{"compound": "Ti3SCl7", "space_group": "P3, trigonal", "method": "hybrid DFT (HSE06)", "calculated electronic band gap [eV]": 2.42}
{"compound": "Sr3Ga8Ti3O20", "space_group": "P-1", "method": "r²SCAN+U", "4s orbital population per Ga atom (occupied states)": 0.5, "barycentre of the filled part of the Ga 4s band referenced to the valence band edge Ev [eV]": -8.23, "4p orbital population per Ga atom (occupied states)": 0.8, "barycentre of the filled part of the Ga 4p band referenced to the valence band edge Ev [eV]": -6.00, "3d orbital population per Ti atom (occupied states)": 2.0, "barycentre of the filled part of the Ti 3d band referenced to the valence band edge Ev [eV]": -4.30}
{"compound": "Sc2PdGa8", "space_group": "P4/mmm", "method": "DFT (r2SCAN)", "free-carrier plasma energy without interband screening [eV]": 5.53, "smallest principal Drude plasma energy ħω_p [eV]": 3.91, "lowest plasmon excitation energy [eV]": 14.53, "plasmonic FOM (−Re ε/Im ε) at 633 nm": 0.10, "solar absorptance αs (opaque) [%]": 33, "T_lum (film thickness 10 nm) [%]": 14}
{"compound": "KCm(NH2)4", "space_group": "C2/c", "method": "r²SCAN shifted to the HSE06 gap", "direct absorption onset at α = 1 μm⁻¹ [eV]": 3.95, "calculated absorption threshold measured from the band-gap energy [eV]": 0.18, "direct absorption onset at α = 10 μm⁻¹ [eV]": 5.20, "linear absorption coefficient (direct transitions, 589 nm) [per μm]": 0.00, "theoretical maximum power conversion efficiency of a 0.5 μm thick solar cell from direct absorption [%]": 0.1}
{"compound": "C17H17N3O2S", "space_group": "P21", "method": "r²SCAN+rVV10", "volume per atom [Å3/atom]": 10.2}
{"compound": "Sr2TaIr4Ge3", "space_group": "P-4m2, tetragonal", "method": "DFT (r2SCAN)", "Sr 4d partial density of states at the Fermi level per eV per Sr atom": 0.48, "Ta 5d partial density of states at the Fermi level per eV per Ta atom": 0.96, "Ir 5d partial density of states at the Fermi level per eV per Ir atom": 0.47, "Ge 4s partial density of states at the Fermi level per eV per Ge atom": 0.037, "Ge 4p partial density of states at the Fermi level per eV per Ge atom": 0.37}
{"compound": "Sc8Ni2Ir", "space_group": "C2/m, monoclinic", "method": "DFT (r2SCAN)", "B0 [GPa]": 87}
{"compound": "Ca8Pd3Ag2", "space_group": "Cmmm, orthorhombic", "method": "DFT (r2SCAN)", "electric field gradient Vzz at Ag [×10²¹ V/m²]": -2.89, "(Vxx − Vyy)/Vzz at the Ag site": 0.01}